Computed values

formula  symmetry  case  theory  remark  result
Th3Ge2  P4/mbm  (201)-oriented surface  r²SCAN  -  surface energy per unit area 1.28 J/m^2
YThN2  I4_1/amd  -  r²SCAN  -  crystallographic density D_x 9.02 g/cc; formation energy ΔE_cp relative to the most competing phases 24 meV/atom; E_coh per atom 6.73 eV atom⁻¹; total density of states (TDOS) at E_F 0.27 per eV per atom
H2N–Si–Si(CH2)–Br dimers at +1.5% strain  -  -  Quantum ESPRESSO (PBE, equivalent core)  -  core-level shift (CLS) of N 1s -0.24 eV
H–Si–Si(O)–H surface dimer (ε = −0.5%)  -  -  GGA-PBE  -  strain and steric energy penalty 1.11 eV per dimer; ionisation potential 4.82 eV
Pb3O2I2  C2/m  -  DD-r2SCANH with spin-orbit coupling  -  E_g^dir − E_g (DD-r2SCANH) 0.12 eV
MoS2 monolayer with 1 Ni and 3 O atoms added (configuration 281523)  -  -  Ours   (PBEsol)  -  E_rel (start = 0) -0.37 eV
GaAs, doped with 10^19.72 cm⁻³ Be, grown at 750 °C with anion share 0.7  -  -  Ours   (r2SCAN)  -  log10 hole carrier concentration (cm-3) 19.72; log10 of the compensating charge density in e/cm³ 14.64; solute supersaturation Δμ -0.382 eV
GeSi alloy (Si fraction: 15%, dopant: Ga, doping level: 10^19.85/cm³, growth temperature: 900 °C)  -  -  HSE (25% exact exchange in Si, 33% in Ge)  -  acceptor ionization energy 0.0161 eV
CrB-type HfNi  -  (010)-oriented surface, spin-paired calculation  r²SCAN  -  work function 3.97 eV
m-LaNbO4  -  -  r2SCAN, with faces that PET-OMat relaxed and DFT didn't  -  formation energy ΔE_f of a 5 nm nanocrystal, based on slabs optimized with a machine-learning force field alone -3.341 eV atom⁻¹
NV⁻ in strained 3C-SiC (back-site Sn, ε = (−0.7, −0.7, 0)%, [¹³C] = 2.3%, [²⁹Si] = 2.1%)  -  -  r2SCAN hyperfine tensors  -  nuclear spin memories per defect 0.538
YBi3O4Cl4  Pmm2  -  r2SCAN+D4  -  electron density-of-states effective mass 0.36 m_0; smallest vertical gap to the next band up among states near the conduction band edge 1.02 eV; effective electron mass m_n* in the direction of lowest mass 0.32 m_0; heaviest principal electron mass 0.50 m_0; energy separation to the next conduction band at the CBM 1.14 eV; DOS effective mass m_d* for holes 3.31 m_0
δ-YH2  Fm-3m  (331)-oriented surface  GGA-PBE  -  work function 2.17 eV
TiN: the TiN(001) surface with 1 Hf, 1 N and 2 H added, structure 029c9a  -  -  Ours   (PBEsol)  -  E_rel (start = 0) -4.32 eV
Hg3S2F2  I213  -  HSE  -  theoretical energy gap 3.25 eV
Cu3PS4  P-43m  -  HSE  -  theoretical energy gap 0.82 eV
AlSe  R3m  -  r2SCAN+rVV10  -  barrier height for layer gliding 1.05 meV Å⁻²; interlayer sliding barrier (at the harder gap if there are two) 1.05 meV Å⁻²
CFI-type SiO2 at 370 K and 4 bar  -  -  PBE-D3(BJ)  -  energy relative to quartz 9.08 kJ/mol per T
ZnTe, doped with 10^18 cm⁻³ P, grown at 500 °C with anion share 0 and 10^−1 bar of hydrogen, annealed at 450 °C  -  -  VASP (PBEsol)  -  log10 hole carrier concentration (cm-3) 17.87; solute supersaturation Δμ -0.538 eV
LAU-type GaPO4 (380 K, 3 bar)  -  pure Cl2  VASP (PBE-TS)  -  isosteric heat q_st 47.5 kJ/mol; intracrystalline diffusion barrier 4.12 RT
Cs2ZrB6O12  R-3  -  HSE  -  theoretical lowest direct bandgap 6.97 eV
Sr5La7Cu12O36  C2  compare: mixture  PBEsol against the same mixture  -  PBEsol energy relative to the mixture of competing phases 36 meV/atom
NdThAl4  P6/mmm  -  r²SCAN  4f levels left out  theoretical energy gap 0.00 eV
HfO2(−111) surface structure no. 073700 (monoclinic phase, added atoms: 2 Cl, 2 F, 2 H)  -  -  r²SCAN  -  E_rel (start = 0) -3.09 eV